Calculated properties

1. Ca4ZnO5(110) surface [I4/m, tetragonal], 15.9 Å thick film: GGA-PBE γ_surf 1.1 J/m²
2. h-MgO(10-10) surface [P63/mmc, hexagonal], 15.1 Å thick film: GGA-PBEsol γ_surf 1.2 J/m² [measured: MgO (phase not stated): surface energy = 1.2 J/m² (single crystal, effective cleavage initiation energy, approximate mean, precracked and tested at 77 K, double-cantilever beam cleavage)]
3. TaRu3 [Pm-3m], (111) surface, 8.9 Å film: WC (remark: doubtful: it includes the strain energy of another functional's geometry) γ_surf 2.6 J/m²
4. chalcopyrite MgGeP2(110) surface, 4.1 Å thick film: GGA-PBEsol γ_surf 0.7 J/m²
5. Si5C3Ge2 [C2], (100) surface, 7.6 Å film: PET-MAD-S 1.6 (machine-learned potential) (remark: doubtful: the cells may differ in a second way, such as a distortion that only some of them made, so their differences needn't come from the stated change) γ_surf 1.7 J/m²
6. dhcp Al(0001) surface [P63/mmc, hexagonal], 4.7 Å thick film: EAM (force field) γ_surf 0.9 J/m² [measured: Al (Fm-3m): mean surface energy = 0.98 J/m² (solid-vapor surface)]
7. PtNi2(001) surface [Immm, orthorhombic], 7.7 Å thick film: PET-OMat-S (machine-learned potential) γ_surf 2.0 J/m²
8. ZrNbC2(11-20) surface [R-3m, rhombohedral], 8.1 Å thick film: PET-MAD-S 1.6 (machine-learned potential) γ_surf 3.4 J/m²
9. AuPS4(100) surface [I-4, tetragonal], 13.1 Å thick film: r2SCAN meta-GGA (remark: doubtful: it includes the strain energy of another functional's geometry) γ_surf -0.2 J/m²
10. HgCd2S2Se [P3m1], (11-20) surface, 8.4 Å film: GGA-PBEsol γ_surf 0.3 J/m²
11. Fe3Co(100) surface [Pmma, orthorhombic], 7.9 Å thick film: PET-OMat-S (machine-learned potential) γ_surf 2.5 J/m²
12. ScGaAlN3 [Imm2], (010) surface, 8.8 Å film: DFT-LDA (remark: doubtful: it includes the strain energy of another functional's geometry) γ_surf 1.3 J/m²
13. chalcopyrite-type LiPN2(110) surface, 9.7 Å thick film: DFT-LDA (remark: doubtful: it includes the strain energy of another functional's geometry) γ_surf 2.3 J/m²
14. YAl2N3(110) surface [Cmc21, orthorhombic], 15.0 Å thick film: PET-OMat-S (machine-learned potential) γ_surf 1.5 J/m²
15. In2NAs(11-20) surface [P3m1, trigonal], 3.9 Å thick film: PET-MAD-S 1.6 (machine-learned potential) γ_surf 0.3 J/m²
16. CoZnTe2(11-20) surface [R3m, rhombohedral], 6.2 Å thick film: GGA-PBEsol γ_surf 0.4 J/m²
17. galena (PbS), (001) face, 5.9 Å thick film: GGA-PBEsol γ_surf 0.2 J/m²
18. MnP-type NiGe(001) surface, 8.8 Å thick film: PET-OMat-S (machine-learned potential) γ_surf 1.2 J/m²
19. TiNbGeSi3(100) surface [C2, monoclinic], 6.3 Å thick film: GGA-PBE (remark: doubtful: it includes the strain energy of another functional's geometry) γ_surf 1.8 J/m²
20. ScPdZn(100) surface [Cmcm, orthorhombic], 8.5 Å thick film: PET-MAD-S 1.6 (machine-learned potential) γ_surf 1.6 J/m²
21. beta-BaZn2As2 [I4/mmm], (101) surface, 3.9 Å film: AM05 γ_surf 0.7 J/m²
22. TiRuTe [F-43m], (110) surface, 4.3 Å film: PET-OMat-S (machine-learned potential) γ_surf 1.2 J/m²
23. Nb4C2PS(11-20) surface [P-6m2, hexagonal], 5.0 Å thick film: PET-OMAD-S (machine-learned potential) γ_surf 2.3 J/m²
24. Li4NH [I41/a], (001) surface, 12.3 Å film: DFT-LDA γ_surf 1.0 J/m²
25. cubic Mg2Ge(111) surface, 14.7 Å thick film: PET-OMAD-S (machine-learned potential) γ_surf 0.6 J/m²
26. Ta2O5(010) surface [Pmmn, orthorhombic], 19.5 Å thick film: r2SCAN meta-GGA γ_surf 0.8 J/m²
27. MoSiC2 [P63mc], (11-20) surface, 7.8 Å film: DFT-LDA (remark: doubtful: it includes the strain energy of another functional's geometry) γ_surf 2.2 J/m²
28. ZrTiO4(110) surface [Pmc21, orthorhombic], 10.8 Å thick film: GGA-PBE γ_surf 0.4 J/m²
29. Sc4AlN5 [I4/m], (110) surface, 4.9 Å film: GGA-PBEsol γ_surf 2.3 J/m²
30. SnBi [I-4m2], (100) surface, 9.3 Å film: GGA-PBE γ_surf 0.3 J/m²
31. TiO2(B), (100) face, 11.8 Å thick film: vdW-DF-cx γ_surf 0.9 J/m² [measured: TiO2 (rutile, P42/mnm): mean surface energy = 2.2 J/m² (anhydrous surface)]
32. WTiO4 [Cmmm], (010) surface, 13.7 Å film: r2SCAN meta-GGA γ_surf 0.9 J/m²